crystal	space group	case	functional	remark	result
Ti3Co3Ge2Si	P-6	+3.6% uniaxial strain along [1-100]	DFT-LDA	-	electronic DOS in a window of about ±0.2 eV centered on the Fermi energy 0.865 states/eV per atom
NbP	Fm-3m	-	PW91	-	electronic DOS in a window of about ±0.2 eV centered on the Fermi energy 0.775 states/eV per atom; mean Fermi velocity ⟨v_F⟩ 6.509 10⁵ m/s
ZrTiSi2	Pmmm	at 16 GPa	WC	-	electronic DOS in a window of about ±0.2 eV centered on the Fermi energy 0.478 states/eV per atom; mean Fermi velocity ⟨v_F⟩ 5.279 10⁵ m/s
PtHg2	P4/mmm	+1.5% uniaxial strain along [110]	GGA-PBEsol	-	electronic DOS in a window of about ±0.2 eV centered on the Fermi energy 0.332 states/eV per atom; mean Fermi velocity ⟨v_F⟩ 9.199 10⁵ m/s; elastic strain energy 0.480 meV atom⁻¹; uniaxial stress (tension positive) 0.430 GPa
TiMoSe4	P-6m2	-	PBE+D3(BJ)	-	electronic DOS in a window of about ±0.2 eV centered on the Fermi energy 0.230 states/eV per atom
Pd6Ge2Si	P-6	-	GGA-PBEsol	-	electronic DOS in a window of about ±0.2 eV centered on the Fermi energy 0.206 states/eV per atom
Ta3Te4	C2/m	-	GGA-PBEsol	-	electronic DOS in a window of about ±0.2 eV centered on the Fermi energy 0.508 states/eV per atom
rock-salt ScN	-	-	GGA-PBE	-	electronic DOS in a window of about ±0.2 eV centered on the Fermi energy 0.021 states/eV per atom
TiN	-	+1.5% biaxial strain in the (001) plane, other dimensions held	r²SCAN+rVV10	-	electronic DOS in a window of about ±0.2 eV centered on the Fermi energy 0.423 states/eV per atom; mean Fermi velocity ⟨v_F⟩ 7.080 10⁵ m/s; elastic strain energy 9.496 meV atom⁻¹; ⟨σ_∥⟩ (tension positive) 10.42 GPa
Hf2Ge2PI	P4mm	on the lattice of Hf2Si2PI	optB86b-vdW	doubtful	electronic DOS in a window of about ±0.2 eV centered on the Fermi energy 0.173 states/eV per atom
FePtNi2	Pmma	+2.4% uniaxial strain along [100]	GGA-PBE	-	electronic DOS in a window of about ±0.2 eV centered on the Fermi energy 0.759 states/eV per atom; electron spin polarization in an energy window around E_F -56.01 %; maximum local spin moment 2.959 μB
Zr4Al3	P6/mmm	+1.2% biaxial strain in the (0001) plane	GGA-PBEsol	-	electronic DOS in a window of about ±0.2 eV centered on the Fermi energy 0.512 states/eV per atom; elastic strain energy 4.261 meV atom⁻¹; ⟨σ_∥⟩ (tension positive) 2.845 GPa